| Compound | System | Functional | Remark | Q_Bader of Cl (ground state) [e] |
|---|---|---|---|---|
| H–Si(100)(2×1) with one Si–H bond per dimer atom | Cl atom (in Cl2OV; bonded to V; one of 2 alike) of the adsorbed product of the step Si-H* + VOCl3 → Si-VOCl2* + HCl, surface concentration Γ = 0.85 nm⁻² | r²SCAN on r²SCAN+rVV10 geometries | the product may have lower forms | -0.52 |